Relaxed structures from a DFT study of the aqueous oxidation of the Si-B bond of Si(OH)3-BH3⁻ (a cluster model of boron-doped silicon) by HO2⁻; 3 further explicit waters

They can include metastable forms and fragments. Learned potentials proposed many of the starting structures.

The reactants' complex (1 B, 13 H, 8 O and 1 Si atoms, charge -2, singlet), relaxed in B3LYP-D4 in a continuum of water:
23
pbc="F F F"
O -0.115 0.723 0.18
Si -0.016 -0.277 -1.107
O -0.406 -1.809 -0.409
O 1.634 -0.433 -1.494
B -1.089 0.128 -2.731
O 2.034 0.934 1.539
O 2.661 -0.33 1.212
O 0.729 -2.019 2.071
O -1.338 3.007 -0.28
O -1.2 -0.027 2.449
H -1.024 0.702 3.061
H -0.421 -2.545 -1.038
H 2.193 -0.485 -0.692
H -0.714 1.204 -3.224
H -0.958 -0.776 -3.571
H -2.284 0.22 -2.413
H 2.036 -0.998 1.618
H 0.101 -1.369 2.461
H 0.363 -2.111 1.156
H -0.868 2.127 -0.123
H -1.657 2.947 -1.193
H -0.828 0.282 1.559
H 1.167 0.904 0.97

The products' complex (1 B, 13 H, 8 O and 1 Si atoms, charge -2, singlet), relaxed in B3LYP-D4 in a continuum of water:
23
pbc="F F F"
O 2.321 -1.248 0.418
Si 0.838 -0.977 -0.304
O -0.316 -1.685 0.517
O 0.883 -1.625 -1.845
B 1.692 1.535 -1.144
O -0.951 -0.756 2.885
O 0.669 0.651 -0.446
O -2.779 -1.267 -0.288
O 0.064 1.733 2.03
O -1.925 1.28 -1.163
H 2.972 -0.55 0.241
H -1.919 -0.754 2.905
H 1.378 -1.098 -2.492
H 1.825 1.188 -2.334
H 1.306 2.713 -1.095
H 2.8 1.441 -0.576
H -2.351 0.432 -0.909
H -2.958 -1.875 -1.02
H -1.831 -1.471 -0.001
H 0.301 1.413 1.128
H -0.331 0.935 2.446
H -0.978 1.124 -0.932
H -0.709 -1.138 1.98

An intermediate (1 B, 13 H, 8 O and 1 Si atoms, charge -2, singlet), relaxed in B3LYP-D4 in a continuum of water:
23
pbc="F F F"
O 0.402 -1.073 -1.923
Si -0.347 -0.102 -0.592
O -1.886 -0.781 -0.937
O 0.503 -1.099 0.544
B 0.213 1.727 -1.215
O -1.485 -0.255 2.066
O -1.107 0.704 1.011
O 0.415 2.365 2.38
O -0.439 -3.603 -2.144
O 2.262 0.244 2.217
H 0.343 -0.596 -2.762
H -2.556 -0.45 -0.323
H 0.952 -1.846 0.124
H -0.458 2.653 -0.737
H 1.404 1.888 -0.9
H 0.129 1.765 -2.456
H 1.688 -0.281 1.612
H -0.174 1.771 1.818
H 0.671 3.086 1.786
H -0.147 -2.649 -2.075
H -1.339 -3.603 -1.787
H 1.734 1.062 2.352
H -0.781 -0.926 1.942
